First-principles data

We ran LDA on Ca3PbTe2Br4 in Pm (remark: doubtful: it includes the strain energy of another functional's geometry) and found that its energy of mixing from Pb2TeBr2 and Ca2TeBr2 in the R-3m structure is 0.994 meV/atom.